Calculated properties

Q: What does DD-RSH-CAM give for an interstitial P atom in alpha-Al2O3?
A: The r_min(P–O), charge state q = +5 is 1.61 angstrom, the r_min(P–O), charge state q = +4 is 1.56 angstrom, the r_min(P–O), charge state q = +3 is 1.57 angstrom, the r_min(P–O), charge state q = +1 is 1.77 angstrom, the r_min(P–O), charge state q = -1 is 1.61 angstrom and the r_min(P–Al), charge state q = -3 is 2.14 angstrom.

Task: estimate the a collision-limit estimate on r2SCAN-D4//PBE0-D3(BJ) result for the gas-phase reaction CoCp(CO)(thf) → CoCp(CO) + THF (thf: tetrahydrofuran) (remark: not checked against measurements; a ground state's spin is unsure; at the collision or kT/h limit).
Answer: log10 of the upper-bound first-order rate constant (s⁻¹) in the high-pressure limit at 200 °C 13.0

Task: estimate the PBEsol ΔSCF on r2SCAN+rVV10 geometries result for a Cl atom (bonded to 3 W of the surface; one of 2 alike) of reacted AlCl3 (split into AlCl (on W) and 2 × Cl (on W)) on clean W(110) surface (coverage 0.88 per nm²) (remark: its lab check passed, but had no case like this; other products may be lower).
Answer: binding energy of the Cl 2p3/2 photoemission line (zero at the Fermi level, calibrated using one measured line) 199.70 eV

Q: What does rev-vdW-DF2 give for CH3OH* → CH3* + OH* on Mo(110) (remark: not checked against measurements)?
A: The energy of reaction with all species adsorbed separately is -1.97 eV.

Task: estimate the DFT (LDA) result for rutile TiO2 with 2 Ti replaced by Al and 1 oxygen vacancy in a supercell of 8 formula units (lowest arrangement found, (100) film at +2% biaxial strain, space group P1, the ideal rutile cell's axes, single domain at 0 K and fixed strain) (remark: the same calculation in r2SCAN+rVV10 missed its lab check; undoped rutile TiO2 comes out much too soft).
Answer: effective dielectric constant perpendicular to the film plane over a ±1 MV/cm field range 29.3, induced polarization along the film normal at E = 1 MV/cm (stiffer bias polarity) 2.44 μC/cm² and volumetric energy storage density (ESD) at 1 MV/cm across the film thickness in the stiffer bias polarity 1.21 J/cm³

Q: What does ωB97X-D3(BJ) give for the transition state of the gas-phase oxidative addition Rh(MeCp) + HI → RhH(MeCp)I (triplet path)?
A: The r(I–H) for the bond being broken is 1.63 angstrom, the MBO of the breaking I–H bond is 0.90, the length of the developing rhodium–iodine bond is 2.66 angstrom, the Mayer bond order of the forming Rh-I bond is 0.52, the length of the developing rhodium–hydrogen bond is 2.56 angstrom and the Mayer bond order of the forming Rh-H bond is 0.06.

Q: What does r2SCAN+rVV10 give for NO adsorbed on hydroxylated monoclinic ZrO2(-111), with 4.5 bridging OH per nm² (coverage 0.75 per nm², intact)?
A: The substrate deformation energy E_def,sub is 0.02 eV, the E_def(adsorbate) is 0.00 eV, the interaction energy of the deformed adsorbate and surface is -0.53 eV, the E_ads,nl (nonlocal dispersion part of the adsorption energy) is -0.15 eV, the ΔE_ZPE on adsorption is 0.04 eV and the highest adsorbate harmonic frequency is 1932 cm⁻¹.

Task: estimate the DFT-r2SCAN result for an O atom (bonded to 2 Ga and 1 Zn; 3.06 Å from the defect) at an O vacancy holding one H (charge +1; as H on metal; the missing O was bonded to 2 Ga and 1 Zn; nearest metals Ga at 1.7 Å, Zn at 1.9 Å, Ga at 2.1 Å, Ga at 2.9 Å and In at 3.5 Å) in amorphous 1:3:2 indium-gallium-zinc oxide (remark: such values missed their lab check; a learned potential made the glass).
Answer: C_Q(¹⁷O) 5.86 MHz and electric-field-gradient (EFG) asymmetry η 0.19

Q: What does r2SCAN+rVV10//rev-vdW-DF2 give for the reaction CHCCHC* → 2 CHC* on Ir(211) (remark: not checked against measurements)?
A: The energy of reaction with all species adsorbed separately is -1.10 eV.

Task: estimate the r2SCAN ΔSCF on r2SCAN+rVV10 geometries result for an O atom (in CF2O; bonded to C, and to Si of the surface) of reacted COF2 (turned into CHF2O2 (with OH from the slab, on Si)) on α-cristobalite SiO2(101) with 4.9 Q³ silanols/nm² (coverage 0.61 per nm²) (remark: its lab check passed, but had no case like this; other products may be lower).
Answer: O 1s XPS peak position on a binding-energy scale zeroed at the adsorbate-free surface's vacuum level and calibrated with one measured line 538.94 eV, O 1s BE shift from the substrate signal 0.97 eV, ΔBE_initial(O 1s) vs. substrate peak 0.70 eV and final-state (screening) contribution to the O 1s binding energy shift from the substrate line 0.27 eV

Q: What does transition-state theory on HSE06-D3(BJ)//r2SCAN+rVV10 give for the reaction [C4H12NSi]* + Ru(tmm)(CO)3 → [C4H12NSi]Ru(tmm)(CO)2* + CO (Ru(tmm)(CO)3 = tricarbonyl(trimethylenemethane)ruthenium) at a full inhibitor layer of bis(dimethylamino)dimethylsilane (bound by SiMe2(NMe2)2 + H* → SiC4H12N* + C2H7N; 2.0 per nm²) on β-phase Si3N4(0001) covered by 6.0 OH and 6.0 NH per nm² (1.50 nm² cell, gas at 10 Pa) (remark: not checked against measurements; an unconfirmed saddle; the slab has a lower form; with estimated vibrations)?
A: The common logarithm of the net per-site reaction rate in s⁻¹ at 150 °C, competition from other reactions ignored is -19.4, the common logarithm of the net per-site reaction rate in s⁻¹ at 250 °C, competition from other reactions ignored is -15.8 and the common logarithm of the net per-site reaction rate in s⁻¹ at 350 °C, competition from other reactions ignored is -13.4.

Task: estimate the DFT-r2SCAN result for a Si dangling bond (backed by three Si) near the interface of HfO2/nitrided SiO2 on Si(001) (0.5 Å into the Si from interface 4, the lower (001) face of Si against SiO2, Fermi level at the VBM of Si, against H2 molecules) (remark: one site in one model; not checked against measurements).
Answer: E_f from the H-passivated site, q = 0 0.98 eV and E_f from the H-passivated site, q = -1 1.66 eV

Task: estimate the RPBE//r2SCAN+rVV10 result for the reaction NH3(g) → N(surface) + 3/2 H2(g) on N-covered Ge(100) at 12.5 N atoms/nm², starting from the clean p(2×2) buckled-dimer surface (1.28 nm² cell) (remark: r2SCAN+rVV10 missed its lab check on metals; a rebuilt layer, which a real surface needn't reach).
Answer: mean ΔE_rxn from zero up to this coverage 1.27 eV

Q: What does DFT-r2SCAN give for a Zn atom (bonded to 4 O; 3.31 Å from the defect) at interstitial H (charge -1; as H on metal; nearest metals Ga at 1.6 Å, In at 2.3 Å, Zn at 2.7 Å, Ga at 3.0 Å and Ga at 3.0 Å) in amorphous InGaZnO4 with a low mass density of 4.75 g cm⁻³ (remark: not checked against measurements; a learned potential made the glass; usually not the lowest form at this charge; includes a lasting rearrangement of the glass; without the cell's charged background, about 0.2 eV higher per unit of positive charge; with the core hole its sign may differ)?
A: The Zn 1s XPS binding energy shift (initial-state approximation) referenced to the mean of all Zn sites in the defect-free film is -0.33 eV and the initial-state Zn 1s core-level shift (CLS) from the same atom's binding energy in the pristine structure is -0.68 eV.

Task: estimate the r2SCAN ΔSCF result for a defect pair of an interstitial H atom and a Ga substitutional on Hf in ordered Hf0.5Zr0.5O2 (#7) (polar orthorhombic phase, Hf and Zr in alternate (001) planes, charge -2, atom: Ga with 6 O at 1.97 to 2.29 Å, part of the defect) (remark: such values missed their lab check, which had only other elements).
Answer: Ga 2p core-level binding energy shift relative to substitutional Ga on the Hf site in charge state -1 -0.08 eV, Ga 2p initial-state CLS vs. Ga_Hf (q = -1) -0.06 eV and final-state contribution to the Ga 2p core-level shift relative to Ga on the Hf site in charge state -1 -0.02 eV

Task: estimate the r2SCAN+rVV10 result for antipolar orthorhombic (Pbca) ZrO2 doped with 6.25 cat.% Si (clamped to the polar phase's (001) plane at -3% biaxial strain, in its own lowest orientation, one quasi-random Zr30Si2O64 cell).
Answer: effective coordination number of Si 4.7, average bond length of Si 1.758 angstrom, effective coordination number of Zr 6.7, average bond length of Zr 2.141 angstrom, effective coordination number of O 3.2 and average bond length of O 2.094 angstrom